Computed values

O dangling bond (back-bonded to two Al atoms) with added H near the amorphous Al2O3/monolayer MoS2 interface, 2.1 Å into the a-Al2O3 from interface 2 by HSE06+D3(BJ) (remark: one site in one model; a lower structure may be missing; not checked against measurements) → binding energy (positive if bound) relative to interstitial H 6.5 Å into the amorphous Al2O3 (Fermi level at the VBM of monolayer MoS2) 1.28 eV, binding energy (positive if bound) relative to interstitial H 6.5 Å into the amorphous Al2O3 (Fermi level at mid-gap of monolayer MoS2) 1.50 eV, binding energy (positive if bound) relative to interstitial H 6.5 Å into the amorphous Al2O3 (Fermi level at the CBM of monolayer MoS2) 1.50 eV